First-principles data

According to PET-OMAD-S+D3(BJ) (machine-learned potential), Ga2Te4Se (space group C2/m, monoclinic) (remark: doubtful: the cell and its end members may not have kept one structure) has an alloy formation enthalpy from the C2/m parent compounds Ga2Se5 and Ga2Te5 of 54.45 meV atom⁻¹.